Simulation summary

compound; functional; remark; n-type barrier height [eV]; p-type barrier height [eV]
4H-SiC(000-1)–Y5Si3 interface; r2SCAN with HSE06 band edges; this method failed its lab check; 2.67; 0.46